First-principles data

(1 0 0) NbMoN surface in P4/nmm, 7.7 Å slab by HSE06 => theoretical band gap 0.00 eV
SrAgCu2Sb2 in P-3m1, K substituting for Sr, 1 in 4 by HSE06 => mean density of states in a window of roughly ±0.4 eV centred on EF 0.339 states/eV per atom
V4O9N in P1, close pair by OFR2 (remark: doubtful: it includes the strain energy of another functional's geometry) => energy of the pair relative to the two isolated defects -0.156 eV
(1 0 0) Ti2Te3 surface in C2/m, 6.0 Å slab by HISS => ionization potential (IP) 4.84 eV
Nb3PdS6 in R-3 by PBEsol => theoretical band gap 0.00 eV
InGaAsSb in P2221, neutral As vacancy, 32-atom cell, from the pure elements by r2SCAN => E_form 2.71 eV
TiV3O6 in R3m, neutral Ti_{V} center (site 3 of 3), 30-atom simulation cell by r2SCAN+D3(BJ) => mean density of states in a window of roughly ±0.4 eV centred on EF 0.335 states/eV per atom, electron spin polarization in an energy window around EF 41.48 %, M_tot per cell 5.156 Bohr magnetons, largest on-site spin moment 0.931 Bohr magnetons
MgGa12 in Im-3 by HSE06 (remark: doubtful: it includes the strain energy of another functional's geometry) => enthalpy of formation 0.03 eV/atom
Ag2Te2S in C2/m by PET-OMAD-S (machine-learned potential) => lowest q = 0 optical phonon frequency ν_opt (minus sign if imaginary) 26.26 1/cm
(1 0 1) VCr4Al surface in P4/mmm, 5.5 Å slab by PBEsol => surface energy σ 3.07 J/m2
(0 1 0) RuRh2Pt6 surface in C2/m, 7.7 Å slab by optPBE-vdW => mean density of states in a window of roughly ±0.2 eV centred on EF 1.623 states/eV per atom
Tl5Br4I in C2/m, (100) surface, 6.8 Å film by HSE06 => surface energy σ 0.15 J/m2